DFT results

crystal & symmetry & system & method & result \\
\hline
Y3Au2 & P4/mbm & (201) surface, ending in Au over Y & r2SCAN & outer atoms move out from slab middle (Au) -0.24 Å \\
Bi$_{2}$O$_{2}$(SO$_{4}$) & C2/c, No. 15 & (001) surface plane, Bi-terminated, with O beneath & r2SCAN & outer atoms move out from slab middle (Bi) -0.27 Å \\
LaCr$_{2}$Si$_{2}$C & P4/mmm, No. 123 & (100) surface plane, terminated by a half layer of CrSi$_{2}$, with LaCrC beneath & r2SCAN & outer atoms move out from slab middle (Cr) -0.23 Å; outer atoms move out from slab middle (Si) 0.22 Å \\
NaP15 & P-1 & (001) surface, ending in P over 2 P, 2 P, P and P & r2SCAN+rVV10 & outer atoms move out from slab middle (P) 0.02 Å \\
BaMg$_{2}$Bi$_{2}$ & I4/mmm, No. 139 & (101) surface plane, Bi-terminated, with Mg beneath & r2SCAN+rVV10 & outer atoms move out from slab middle (Bi) 0.05 Å \\
YScGeO$_{5}$ & C2/c, No. 15 & (11$\bar{2}$) surface plane, O-terminated, with O and O beneath & r2SCAN & outer atoms move out from slab middle (O) -0.09 Å \\
distorted rutile MoO$_{2}$ & - & (11$\bar{1}$) surface plane, O-terminated, with O and Mo$_{4}$O$_{4}$ beneath & r2SCAN & outer atoms move out from slab middle (O) -0.21 Å \\
Y$_{2}$Rh$_{3}$Pt & R$\bar{3}$m, No. 166 & (10$\bar{1}$1) surface plane, terminated by a half layer of Rh, with Y beneath & r2SCAN & outer atoms move out from slab middle (Rh) -0.05 Å \\
thenardite (Na2SO4) & Fddd & (001) surface, ending in 2 O over Na2S & r2SCAN & outer atoms move out from slab middle (O) 0.01 Å \\
rocksalt PbTe & - & (210) surface plane, PbTe-terminated, with PbTe beneath & r2SCAN+rVV10 & outer atoms move out from slab middle (Te) 0.01 Å; outer atoms move out from slab middle (Pb) -0.24 Å \\
Gd5Fe2B6 & R-3m & (0001) surface, ending in half a plane of Gd over 2 Gd & r2SCAN & outer atoms move out from slab middle (Gd) -0.21 Å \\
Sc$_{4}$CON$_{2}$ & I4/mmm, No. 139 & (100) surface plane, Sc$_{4}$CON$_{2}$-terminated, with Sc$_{4}$CON$_{2}$ beneath & r2SCAN & outer atoms move out from slab middle (Sc) -0.06 Å; outer atoms move out from slab middle (N) -0.06 Å; outer atoms move out from slab middle (C) -0.03 Å; outer atoms move out from slab middle (O) -0.07 Å \\
Hf$_{2}$Hg & I4/mmm, No. 139 & (101) surface plane, Hf-terminated, with Hg beneath & r2SCAN & outer atoms move out from slab middle (Hf) -0.28 Å \\
CaZnSi & P6$_{3}$/mmc, No. 194 & (10$\bar{1}$0) surface plane, terminated by a half layer of Ca, with ZnSi beneath & r2SCAN & outer atoms move out from slab middle (Ca) -0.01 Å \\
AlVO$_{4}$ & P$\bar{1}$, No. 2 & (01$\bar{1}$) surface plane, O-terminated, with 2 O beneath & r2SCAN & outer atoms move out from slab middle (O) -0.01 Å \\
BiTaO4 & Pnc2 & (010) surface, ending in O over O and BiTa & r2SCAN & outer atoms move out from slab middle (O) -0.25 Å \\
Lu2Cr2C3 & C2/m & (100) surface, ending in half a plane of C over Lu & r2SCAN & outer atoms move out from slab middle (C) -0.18 Å \\
BaSn2S5 & Pccn & (011) surface, ending in S over S and S & r2SCAN+rVV10 & outer atoms move out from slab middle (S) 0.05 Å \\
HgCdS$_{2}$ & Pna2$_{1}$, No. 33 & (010) surface plane, HgCdS$_{2}$-terminated, with HgCdS$_{2}$ beneath & r2SCAN+rVV10 & outer atoms move out from slab middle (S) 0.11 Å; outer atoms move out from slab middle (Hg) -0.22 Å; outer atoms move out from slab middle (Cd) -0.60 Å \\
Ag6ZrF12 & R-3 & (0001) surface, ending in 3 F over 3 F and 3 Ag & r2SCAN & outer atoms move out from slab middle (F) -0.03 Å \\
beta-cristobalite SiO$_{2}$ & Fd$\bar{3}$m, No. 227 & (111) surface plane, terminated by a half layer of O, with Si beneath & r2SCAN & outer atoms move out from slab middle (O) -0.37 Å \\
C$_{5}$H$_{6}$O$_{6}$U & P2$_{1}$/c, No. 14 & (011) surface plane, terminated by a half layer of O, with H beneath & r2SCAN+rVV10 & outer atoms move out from slab middle (O) 0.07 Å \\
BaTaSe$_{3}$ & P6$_{3}$/mmc, No. 194 & (11$\bar{2}$0) surface plane, Se-terminated, with BaTaSe beneath & r2SCAN+rVV10 & outer atoms move out from slab middle (Se) -0.04 Å \\
Rh$_{2}$TiAl & I4/mmm, No. 139 & (001) surface plane, terminated by a half layer of Rh, with TiAl beneath & r2SCAN & outer atoms move out from slab middle (Rh) -0.23 Å \\